With RPA on r2SCAN's orbitals, we obtain for an additional potassium atom in the amorphous Ga2O3 matrix (charge q = +1, average of all cells) (remark: not checked against measurements; a learned potential made the glass; a lower path may be missing; from 1 of 2 cells) a change from r2SCAN in the barrier to migrate 10 Å from its lowest site of 0.03 eV.